Computed values

- hafnium zirconium vanadium nitride HfZrVN3 [Imm2, orthorhombic]: HSE06 calculated energy band gap 0.00 eV
- Rh2Pd intermetallic [I4/mmm, tetragonal], Ni substitutional on Rh, sublattice concentration 1/18: OFR2 density of states within about 0.4 eV of the Fermi energy 1.593 states/eV per atom, spin polarization P close to the Fermi level 0.15 %, total magnetization of the cell 5.206 Bohr magnetons, highest spin moment of any atom 0.905 Bohr magnetons
- NbRh5 intermetallic, slab model of the (100) surface, film thickness ~8 Å: LDA density of states within about 0.2 eV of the Fermi energy 1.359 states/eV per atom
- SrTiSn3 intermetallic [P6_3/mmc, hexagonal]: HISS density of states within about 0.2 eV of the Fermi energy 0.342 states/eV per atom
- Ra2PbTeO6(110) slab [Fm-3m, cubic], 12.3-Å-thick slab: r2SCAN (remark: doubtful: the cell isn't fully relaxed) conduction band minimum below the vacuum level 2.91 eV
- BaMg2SbBi [P3m1, trigonal], P substitutional on Sb, sublattice concentration 1/9: r2SCAN+SOC substitution energy -0.07 eV
- Tl2Cu2ZrS4 [C2/m], (010) surface, 7.4 Å film: vdW-DF3-opt2 calculated minimum direct band gap 1.419 eV
- palladium tin selenide PdSnSe3 [C2/m, monoclinic], neutral Sn vacancy, 30 atoms/cell: r2SCAN (remark: doubtful) total magnetization of the cell 2 Bohr magnetons